Calculated properties

* α-Al2O3 (R-3c, rhombohedral), Ge substituting for Al complexed with Ge substituting for Al, charge 0, atom: Ge with 6 O at 2.04 to 2.39 Å, part of the defect: DFT (r2SCAN) Bader charge of Ge (ground state) 1.37 e
* germanium interstitial in amorphous Mo2C, relaxed from the largest voids, mean over sites: DFT (r2SCAN) (remark: a learned potential made the glass) Bader charge of Ge (at the easiest hop's saddle) -0.34 e, Bader volume of Ge (at the easiest hop's saddle) 14.7 Å³, magnetic moment of Ge (at the easiest hop's saddle) 0 μB, distance from Ge to its nearest atom (at the easiest hop's saddle) 2.25 Å
* clean Ge(100)-p(2×2) with buckled dimers, surface Ge atom (bonded to 3 Ge, and to Pt of the adsorbate; 0.2 Å below the adsorbate-free surface's top heavy atom; one of 2 alike) beside intact adsorbed Pt(MeCp)Me3, coverage 0.78 per nm²: r²SCAN on r²SCAN+rVV10 geometries (remark: partly dissociated, with a bond stretched by over 18%; at best metastable, as a reacted form is lower) Bader charge of Ge (ground state) 0.07 e, Bader charge of Ge (with the core hole, counting its charge) -0.24 e, range of the initial-state Ge 3d5/2 shifts over the like atoms (highest less lowest) 0.19 eV
* germanium interstitial in amorphous Si2N2O, charge 0, mean over cells' lowest sites: DFT (r2SCAN) (remark: a learned potential made the glass; the guest binds to a flaw of the glass in some cells) Bader charge of Ge 0.74 e, net spin moment 0.0 μB